Simulation summary

[r²SCAN] ThPt2Si2 [P4/nmm], neutral Th-on-Pt antisite (4-fold site), 30-atom cell, from the pure elements: formation energy = 4.24 eV
[r2SCAN+D3(BJ)-ATM] ordered Ge0.75Si0.25O2 [P2/m], point defect V_O^× (site 4 of 4), supercell size: 48 atoms, reference: pure elements (remark: doubtful: it includes the strain energy of another functional's geometry): formation energy = 5.04 eV